rVV10 predicts that intermetallic MnPt₂PdCo₂ [P4mm] has a DOS near E_F (about ±0.2 eV) of 1.277 states/eV per atom, a spin polarisation in the vicinity of the Fermi level of 6.46 %, a Hill shear modulus of 66.76 GPa, a modulus of elasticity (Hill average) of 174.8 GPa, an elastic stiffness constant C11 of 280.3 GPa and an elastic stiffness constant C12 of 49.09 GPa.

SevenNet-0 (machine-learned potential) predicts that intermetallic AlNbRu₄Co₂ [Pmm2] (remark: doubtful: it relaxed to a cell whose proportions differ from the given one's by over 8%) has a formation energy per atom of -0.14 eV atom⁻¹.